First-principles data

v2-sregTM gives Ni-site Pb in δ-Al3Ni2 in P-3m1 (substituted fraction x = 1/12) a DOS near E_F (about ±0.4 eV) of 0.230 states/eV per atom. PBEsol gives Al-site Ga (14-fold site) in FeAl2 in Fd-3m (substituted fraction x = 1/16) (remark: doubtful) a length of lattice vector a of 10.83 Å, an average bond length at the dopant site (14 nearest neighbors) of 2.800 Å and an atomic volume change ΔΩ/Ω_0 of 0.306 %. mTASK gives the (110) facet of MgTi2Nb in P4/mmm (thickness t = 11.7 Å) a DOS near E_F (about ±0.2 eV) of 1.110 states/eV per atom. PBEsol predicts that the (110) facet of Ti3TaRu2 in P4/mmm (thickness t = 6.5 Å) has a work function of 4.44 eV. PBEsol gives ordered Mg0.5Cd0.5S in Cm a V/N of 23.6 Å³/atom. HISS gives Al-site Cd in Fr2AlSb2 in C2/c (substituted fraction x = 1/6) (remark: doubtful: the average over energy may be far from the value at the Fermi level itself, and can even change the other way) a DOS near E_F (about ±0.4 eV) of 0.520 states/eV per atom. r2SCAN gives a neutral Al vacancy in Zr5Al2Sb in Fmmm (32-atom cell) an average nearest-neighbor outward relaxation at the defect site of 0.011 Å and a max. displacement of host atoms of 0.221 Å. r2SCAN gives C-site P (next to 3 Nb and 1 Si) in ZrNb2Si2C5 in P3m1 (substituted fraction x = 1/20) a DOS near E_F (about ±0.4 eV) of 0.239 states/eV per atom. r²SCAN+rVV10 gives the (10-10) facet of Mn3Cu4Ge2 in P-62m (thickness t = 12.0 Å) a magnetic moment per atom of 1.27 μB/atom. HSE06 gives Zn2Si3O8 in C2/m a calculated max. energy gap near E_F of 5.348 eV and a calculated energy gap between occupied and unoccupied states of 5.348 eV. r²SCAN+SOC gives the (110) surface of Ca3SnSe4 in P4/mmm (11.8 Å film) a surface energy per unit area of 0.36 J m⁻². r2SCAN predicts that the (10-10) facet of Sc2RhGa3 in P63/mmc (thickness t = 13.6 Å) has a work function of 3.49 eV. PBEsol gives Ni-site Pt (site 1 of 3) in Zr8Ni3Au in C222 (substituted fraction x = 1/9) an energy of substitution of -1.39 eV. SevenNet-l3i5 (machine-learned potential) gives Nb8Mn3Fe5 in Pm-3m an incompressibility of 197 GPa. WC predicts that Cd-site Ge in stannite copper cadmium tin sulphide in I-42m (substituted fraction x = 1/4) has a calculated energy gap between occupied and unoccupied states of 0.000 eV. PBEsol gives Nb3Fe in P4/mmm (remark: doubtful) a maximum atom-resolved spin moment of 0.286 μ_B. HSE06 gives Ga-site Ge in LaPdGaAl in R3m (substituted fraction x = 1/8) (remark: doubtful: it includes the strain energy of another functional's geometry) an energy of substitution of -0.38 eV. mBEEF predicts that a neutral Ir vacancy in IrGe2 in Fm-3m (24-atom cell, Ge-rich) (remark: doubtful: it includes the strain energy of another functional's geometry) has a formation energy E_f of 1.85 eV. LDA gives a neutral Se interstitial in LiH3Se2O6 in P1 (72-atom cell, from the pure elements) (remark: doubtful: it includes the strain energy of another functional's geometry) a formation energy E_f of 1.65 eV. PBEsol gives Ca-site Ti in Ca2IrPt3Si4 in C222 (substituted fraction x = 1/6) a DOS near E_F (about ±0.4 eV) of 0.400 states/eV per atom. r²SCAN+D3(BJ) predicts that the (11-20) surface of Ta4AuSiC2 in P-6m2 (6.3 Å film) has a DOS near E_F (about ±0.2 eV) of 0.455 states/eV per atom. r2SCAN predicts that VMoSb4 in Cm has a length of lattice vector a of 10.05 Å, a b of 3.624 Å and a c-axis lattice parameter of 8.105 Å. r²SCAN+SOC gives ordered Hf0.5Ti0.5NiGe2 in P4mm a DOS near E_F (about ±0.4 eV) of 0.638 states/eV per atom. r2SCAN predicts that HfPtGe in Pnma has an enthalpy of formation of -0.98 eV per atom.